Calculated properties

Task: estimate the r²SCAN+rVV10 result for the reaction PH3(g) → PH2* + H* (dissociative adsorption; PH2 goes to the N atom and H to the In atom) at two bonded surface atoms (bare In and bare N) on clean InN(10-10) surface (surface supercell of 1.61 nm²).
Answer: zero-point correction to E_a from the adsorbed state -0.09 eV, ZPE correction to the transition state energy, referenced to the separated reactants 0.02 eV, zero-point vibrational contribution to ΔE_ads in the pre-reaction state 0.12 eV and zero-point correction to ΔE_rxn, from the separated reactants to the product 0.05 eV

Q: What does DFT (PBEsol) give for polar orthorhombic (Pca21) Hf0.25Zr0.75O2 with Mg on 3.12% of the cation sites and compensating vacancies on 1.56% of the O sites (stress-free, one quasi-random Zr24Hf7MgO63 cell) (remark: not checked against measurements)?
A: The mean optical dielectric constant is 5.34.

Q: What does r2SCAN meta-GGA give for a substitutional Rh impurity at the Dy site in cubic Dy2O3 (lattice site of multiplicity 8 and Wyckoff letter a, bonded to 6 O, bond lengths averaging 2.28 Å)?
A: The QTAIM charge of the Rh atom with the defect in the +3 charge state is 1.95 e, the QTAIM charge of the Rh atom with the defect in the +2 charge state is 1.82 e, the QTAIM charge of the Rh atom with the defect in the +1 charge state is 1.61 e, the QTAIM charge of the Rh atom with the defect in the 0 charge state is 1.32 e, the QTAIM charge of the Rh atom with the defect in the -1 charge state is 0.98 e and the QTAIM charge of the Rh atom with the defect in the -2 charge state is 0.60 e.

Q: What does BEEF-vdW on rev-vdW-DF2 geometries give for an ordered monolayer of the amine C12H27N (R-NH2 → RNH2*, R = dodecyl) on pristine Pd(111) (3.81 molecules/nm², 1 per cell) (remark: not checked against measurements; r2SCAN+rVV10's magnetism here may be an artefact)?
A: The energy of reaction per attached molecule starting from the unfunctionalised substrate and the gas (negative if downhill) is -1.32 eV and the substrate work function before coating is 5.48 eV.

Q: What does HSE06 hybrid DFT give for Co on In's site in bixbyite In2O3 in Ia-3 (on the In site with 6 O neighbours at a mean 2.18 Å, net spin 3 μB at charge +1 and 4 μB at charge 0, in a metastable form at charge +1) (remark: such energies were too low in their lab check)?
A: The vertical optical emission energy, conduction band to defect, charge +1 before capture is 0.96 eV.

Q: What does rev-vdW-DF2 give for the band of the bend of OH bonded to Ga (mixed with the Mo-O stretch of OH bonded to Mo; one mode per cell) at the reacting site after the step O-MoO2Cl* + H2O → O-MoO2(OH)* + HCl (earlier: MoO2Cl2 binds at O-H and loses Cl as HCl) on amorphous InGaZnO4 surface carrying 6.9 × 10¹⁴ OH/cm² (simulation cell of 1.2 nm²) (remark: not checked against measurements; one small patch, and a learned potential made the glass; the product may have lower forms)?
A: The per-cell infrared absorption intensity for light polarized normal to the surface is 1.0 km/mol.

Task: estimate the HISS result for a C-site vacancy adjacent to a substitutional F impurity at the C site in 4H-SiC (both defects at cubic (k) sites of the C sublattice, net magnetic moment 1 μB when the charge is 0 and 0 μB when it is -1) (remark: the carrier changes its orbital on the way; one vibration describes it poorly; such barriers missed their lab check, and real ones can be far lower).
Answer: nonradiative hole capture barrier in the Marcus approximation, charge state -1 before capture 1.22 eV

Task: estimate the r²SCAN+rVV10 result for the band of the symmetric C-H stretch of CH3 bonded to C (4 modes per cell) at the reacting site after the step O-SiMe3* + [AlMe2(OiPr)]2 → O-Al2Me3(OiPr)2* + SiMe4 (earlier: SiMe3(NMe2) binds at O-H and loses NMe2 as HNMe2) on SiO2(101) (α-cristobalite, 4.9 single silanols/nm²) (simulation cell of 1.6 nm²) (remark: such values missed their lab check in r2SCAN+rVV10; the product may have lower forms).
Answer: intensity-weighted band centre (harmonic) 3016 cm-1, ν_anh (Morse estimate) 2888 cm-1 and harmonic frequency with H replaced by D 2168 cm-1

Q: What does r²SCAN with a full core hole give for an O atom (neighbours Ga at 1.82 Å (which has 4 O), Ga at 1.85 Å (5 O), In at 2.22 Å (6 O)) in a-InGaZnO (In:Ga:Zn = 2:3:1) (quenched, defect-free, sample ID 3, 1 eV broadening applied, energy calibrant: measured ZnO peak) (remark: such values missed their lab check; a learned potential made the glass)?
A: The oxygen K-edge photoabsorption onset (defined by σ reaching 0.25 Mb) is 532.55 eV, the E_centroid (O K-edge XAS, 528–548 eV) is 538.68 eV, the photon energy of the 1st of 2 absorption maxima at the oxygen K edge is 535.1 eV and the photon energy of O K-edge absorption peak 2 of 2 is 537.1 eV.

Q: What does PBEsol on rescaled r²SCAN geometries give for Br trapped at a vacancy of Al in Ni2Al3 in P-3m1 (the lowest of the inequivalent Al sites) (remark: not checked against measurements; the lowest interstitial has a host atom off its site, which may take a high barrier to reach; includes the vacancy's move to another kind of site)?
A: The common logarithm of the vacancy content per matrix atom that puts half of the Br in Br–vacancy complexes at 100 °C is -45.7, the common logarithm of the vacancy content per matrix atom that puts half of the Br in Br–vacancy complexes at 400 °C is -25.5 and the common logarithm of the vacancy content per matrix atom that puts half of the Br in Br–vacancy complexes at 800 °C is -16.1.

Q: What does HSE06 hybrid DFT give for monoclinic P21/c HfO2 co-doped with Sr (3.12%) and Nb (6.25%) on the cation sublattice (zero pressure, one Hf29Nb2SrO64 SQS) (remark: not checked against measurements)?
A: The smallest of the three pseudocubic lattice parameters is 5.134 Å, the intermediate pseudo-cubic cell parameter is 5.182 Å and the length of the longest pseudocubic cell edge is 5.308 Å.

Q: What does binary-encounter-Bethe (BEB) theory on Hartree-Fock orbitals with an ωB97M-V threshold give for gaseous MgCp2(OH2) (name: aquabis(cyclopentadienyl)magnesium) (remark: not checked against measurements)?
A: The electron-impact ionization rate constant (Maxwellian EEDF, T_e = 2 eV) is 1.8e-15 m³/s, the electron-impact ionization rate constant (Maxwellian EEDF, T_e = 3 eV) is 1e-14 m³/s, the electron-impact ionization rate constant (Maxwellian EEDF, T_e = 5 eV) is 4.9e-14 m³/s and the electron-impact ionization rate constant (Maxwellian EEDF, T_e = 10 eV) is 2.1e-13 m³/s.

Q: What does ωB97X-D3(BJ) give for the reactant complex of the gas-phase abstraction Rh(EtCp)(cod) + OH → Rh(cyclo[C(CH2CH2)CHCHCHCH])(cod) + H2O (doublet; cod: 1,5-cyclooctadiene)?
A: The C-H bond length (bond that breaks during the reaction) is 1.10 Å, the MBO of the C–H bond that breaks in the reaction is 0.96, the O–H separation for the bond created by the reaction is 2.41 Å and the Mayer bond order for the oxygen–hydrogen bond established in the course of the reaction is 0.00.

Q: What does r²SCAN+rVV10 give for the reaction Si-O + CH3OH → Si-OCH3 + H-O of one molecule with one Si-O bond in phosphosilicate glass with one P to eight Si (modelled as Si32P4O74) (mean over 3 typical bonds) (remark: barely checked against measurements; the glass is a bond-switching model; probably about 0.2 eV too low, to judge by coupled cluster on molecules)?
A: The transition-state energy relative to the gas-phase molecule and pristine glass is 1.65 eV and the E_TS − E(lowest state of the molecule beside the bond) is 2.17 eV.

Q: What does r2SCAN meta-GGA give for a Zn atom (bonded to 4 O; 3.21 Å from the defect) at an O vacancy (charge +2; the missing O was bonded to 1 Ga and 3 Zn; nearest metals Zn at 2.0 Å, Zn at 2.1 Å, Zn at 2.1 Å, Ga at 2.5 Å and Zn at 3.2 Å) in a-InGaZnO (In:Ga:Zn = 1:3:6) (remark: such values missed their lab check; a learned potential made the glass)?
A: The ⁶⁷Zn NQCC (C_Q) is 19.2 MHz and the asymmetry parameter of the nuclear quadrupole interaction is 0.55.

Q: What does r²SCAN with half a core hole give for an O atom (neighbours Ga at 1.79 Å (which has 4 O), In at 2.04 Å (5 O), In at 2.27 Å (4 O); 3.27 Å from the defect) at an O vacancy (charge 0; the missing O was bonded to 2 In and 1 Ga; nearest metals In at 1.7 Å, In at 1.9 Å, Ga at 2.0 Å, In at 3.6 Å and In at 3.8 Å) in amorphous In-Ga-O with In:Ga = 2:1 (convolved with a 1 eV broadening function, energies calibrated on the observed peak of ZnO) (remark: not checked against measurements; a learned potential made the glass)?
A: The oxygen K-edge photoabsorption cross section at peak 1 of 4 is 0.75 Mb, the oxygen K-edge photoabsorption cross section at peak 2 of 4 is 0.99 Mb, the absolute height of the 3rd of 4 oxygen K-edge absorption peaks is 0.93 Mb and the oxygen K-edge X-ray absorption cross section at peak 4 of 4 is 0.46 Mb.

Task: estimate the r²SCAN+rVV10 result for the etch step (*Ge)GeH2Cl + H2O(g) → *GeH + GeH2Cl(OH)(g) (H2O breaking the last Ge-Ge back bond) on Ge(111), with one H on each top Ge atom (1.25 nm² cell).
Answer: Ge-O distance at the transition state (a bond that the reaction forms) 1.96 Å, Ge-H distance at the transition state (a bond that the reaction forms) 2.14 Å, scissile O–H bond length in the transition structure 1.05 Å and TS bond distance of the Ge–Ge bond cleaved in the reaction 3.11 Å

Task: estimate the ωB97X-D3(BJ) result for the transition state for gas-phase ligand exchange between SnCl2 and SiH(CH3)3 to give SnHCl and SiCl(CH3)3 (S = 0 pathway).
Answer: length of the breaking Sn–Cl bond 2.53 Å, breaking-bond Sn-Cl MBO 0.57, length of the breaking Si–H bond 1.78 Å, breaking-bond Si-H MBO 0.39, distance between the Sn and H atoms of the bond being made 1.85 Å and Mayer bond order of the forming Sn-H bond 0.53

Task: estimate the transition-state theory on RPBE//r²SCAN+rVV10 result for the etch step (*N)2(*NH)SiCl + HF(g) + H2O(g) → (*N)2SiClF···*NH2 + H2O(g) (HF adding across the Si-N back bond (to *NH), with H2O as the proton's relay) on β-Si3N4(0001) with 6.0 NH2 and 6.0 NH per nm² (1.50 nm² cell) (remark: r2SCAN+rVV10 missed its lab check on barriers).
Answer: log10 of the rate constant in s⁻¹ for reaction from the adsorbed state at 25 °C -14.9, log10 of the rate constant in s⁻¹ for reaction from the adsorbed state at 250 °C -3.2 and log10 of the rate constant in s⁻¹ for reaction from the adsorbed state at 600 °C 3.1

Q: What does r²SCAN+rVV10 give for the reaction SiHCl2* → SiCl2* + H* (decomposition of an adsorbed fragment; the group's H moves to a surface Ge atom that is two bonds from its site) at the two atoms of one dimer (Ge-SiHCl2 and Ge-H) on otherwise clean Si(001)-2×1, with its top layer of Ge (2.36 nm² cell) (remark: this method missed its lab check on barriers; a bare dimer is flat rather than buckled in some state; a lower path may exist; a spin crossing wasn't calculated; its electronic state is in doubt; the reference surface relaxed to a lower form)?
A: The activation barrier is 1.24 eV and the reverse activation barrier E_a(rev) is 0.46 eV.

Q: What does r²SCAN on HSE06 geometries give for a substitutional Ta impurity at the Hf site adjacent to a substitutional La impurity at the Hf site in polar orthorhombic HfO2 in Pca21, no. 29 (charge -1, spin 1/2, about C1 symmetry, nucleus: Ta with 7 O at 1.94 to 2.26 Å, part of the defect and with the most spin) (remark: transition-metal guests' couplings missed their lab check; the electron may be partly the host's own; the orbital term is left out, and may be large; the isotropic part lacks core polarization; in a test radical the isotropic part was over 25% off the all-electron value)?
A: The dipolar hyperfine coupling constant of ¹⁸¹Ta (T in A∥ = a_iso + 2T) is 64.3 MHz.

Q: What does LDA on PBEsol geometries give for Mo randomly substituted for Al in Al in Fm-3m, no. 225 (concentration of 2.9 per 100 host sites)?
A: The Fermi-level DOS per atom is 0.40 states/(eV atom).

Q: What does optB88-vdW//rev-vdW-DF2 give for the reaction CH3OH* → CH2OH* + H* on Ir(111) precovered with 1.9 acac per nm² (1.61 nm² cell, acac: acetylacetonate) (remark: not checked against measurements)?
A: The reaction energy with each species adsorbed separately is -0.08 eV.

Task: estimate the DD-PBE0 on HSE06 geometries result for a native N interstitial adjacent to a substitutional Y impurity at the Al site in aluminum nitride AlN (charge +2, spin 1/2, about C1 symmetry, nucleus: Y with 6 N at 2.11 to 3.10 Å, part of the defect, 2.35 Å from the atom with the most spin) (remark: the isotropic part lacks core polarization).
Answer: ⁸⁹Y isotropic hyperfine coupling constant 3.59 MHz and anisotropic ⁸⁹Y hyperfine parameter b (A∥ = a + 2b) -0.61 MHz